Computed values

Within HSE06, B$_{C}$ (site 2 of 3) in trigonal Ti$_3$VAl$_2$C$_2$ in P-3m1, no. 164 (25% B) is found to have a density of states within about 0.4 eV of the Fermi level of 0.309 states/eV per atom.
Within SCAN, neutral V$_{Al}$ (11-fold site) in tetragonal TiPtAl$_5$ in P4/mmm, no. 123 (28-atom cell) is found to have a density of states within about 0.4 eV of the Fermi level of 0.433 states/eV per atom.
rhombohedral YMn2Si in R3m was studied in r2SCAN, where its density of states within about 0.4 eV of the Fermi level equals 0.686 states/eV per atom.
Within r2SCAN, neutral V$_{Ba}$ in tetragonal Ba$_2$Cu$_4$SnGe$_3$ in P-4m2, no. 115 (30-atom cell) is found to have a density of states within about 0.4 eV of the Fermi level of 0.482 states/eV per atom.
W5Ge4Si6 in I4mm was studied in PBEsol, where its density of states within about 0.4 eV of the Fermi level equals 0.189 states/eV per atom, its shear modulus (Hill average) equals 177.9 GPa, its Young's modulus (Hill average) equals 418.3 GPa, its elastic constant C11 equals 402.2 GPa, its elastic constant C12 equals 126.8 GPa and its elastic constant C13 equals 100.2 GPa.
Within HSE12s, A15 V3Sn in Pm-3n is found to have a density of states within about 0.4 eV of the Fermi level of 0.844 states/eV per atom.
orthorhombic Ta$_5$Ru$_6$Pt in Immm, no. 71 was studied in r2SCAN, where its density of states within about 0.4 eV of the Fermi level equals 0.540 states/eV per atom.
Within r2SCAN+SOC, neutral V$_{Ir}$ in hexagonal Mg$_3$Ir$_2$RhSn$_3$ in P-62m, no. 189 (27-atom cell) is found to have a density of states within about 0.4 eV of the Fermi level of 0.419 states/eV per atom.
Pt6Al7InSi in P1 was studied in PBEsol, where its density of states within about 0.4 eV of the Fermi level equals 0.192 states/eV per atom, its shear modulus (Hill average) equals 73.76 GPa, its Young's modulus (Hill average) equals 192.4 GPa, its highest zone-centre vibration of the computed cell equals 382.2 cm⁻¹, its energy of mixing from Pt6In8Si and Pt6Al8Si in the R-3 structure equals 16.36 meV/atom and its Poisson's ratio (Hill average) equals 0.304.
Within WC, LaCo in R-3m is found to have a density of states within about 0.4 eV of the Fermi level of 1.556 states/eV per atom.
Y$_{Sr}$ in tetragonal Sr$_2$PtNSb in P4/mmm, no. 123 (1 in 12) was studied in PBEsol, where its density of states within about 0.4 eV of the Fermi level equals 0.348 states/eV per atom.
tetragonal HfNb$_5$Mn$_4$Ru$_2$ in I4mm, no. 107 (far pair) was studied in r2SCAN, where its density of states within about 0.4 eV of the Fermi level equals 0.436 states/eV per atom and its interaction energy of the pair (negative for attraction) equals -0.162 eV.